r²SCAN+rVV10 predicts that KLiSe2 in I-42d has a NN Li–Se separation of 2.45 Å and a NN K–Se separation of 3.35 Å.

r²SCAN+U gives monoclinic CuUCl5 in C2/c, No. 15 a NN Cu–Cl separation of 2.28 Å and a NN U–Cl separation of 2.61 Å.

r²SCAN+rVV10 predicts that rhombohedral RbLi2InCl6 in R-3, No. 148 has a NN Li–Cl separation of 2.51 Å, a NN In–Cl separation of 2.52 Å and a NN Rb–Cl separation of 3.26 Å.

r²SCAN+rVV10 gives Cs3GeCl6 in P21/c a NN Ge–Cl separation of 2.46 Å and a NN Cs–Cl separation of 3.28 Å.

DFT (r2SCAN) predicts that tetragonal Ba2PdPt4Ga3 in P-4m2, No. 115 has a NN Pt–Ga separation of 2.52 Å, a NN Pd–Pt separation of 2.70 Å and a NN Ba–Pt separation of 3.32 Å.

r²SCAN+U predicts that Cs2NpBr4F2 in C2/m has a NN Np–F separation of 2.09 Å, a NN Np–Br separation of 2.82 Å and a NN Cs–F separation of 3.09 Å.

DFT (r2SCAN) gives hexagonal LaPd2Ag3 in P6/mmm, No. 191 a minimum Ag–Ag interatomic distance of 2.73 Å, a NN Pd–Ag separation of 2.80 Å and a NN La–Pd separation of 3.15 Å.

r²SCAN+U gives cubic YCo4Au3O12 in Im-3, No. 204 a NN Co–O separation of 1.93 Å, a NN Au–O separation of 2.00 Å and a NN Y–O separation of 2.49 Å.

DFT (r2SCAN) predicts that hexagonal ScCo2Sn in P6_3/mmc, No. 194 has a minimum Co–Co interatomic distance of 2.25 Å, a NN Co–Sn separation of 2.63 Å and a NN Sc–Co separation of 2.65 Å.

DFT (r2SCAN) predicts that CaMgNi2Ge2 in P-3m1 has a NN Ni–Ge separation of 2.43 Å, a NN Mg–Ni separation of 2.60 Å and a NN Ca–Ge separation of 3.11 Å.

DFT (r2SCAN) predicts that tetragonal MgPt7Sb2P2 in I4/mmm, No. 139 has a NN Pt–P separation of 2.32 Å, a NN Pt–Sb separation of 2.71 Å and a NN Mg–Pt separation of 2.75 Å.

r²SCAN+rVV10 predicts that hexagonal La3MgBi5 in P6_3/mcm, No. 193 has a NN Mg–Bi separation of 3.07 Å, a minimum Bi–Bi interatomic distance of 3.27 Å and a NN La–Bi separation of 3.31 Å.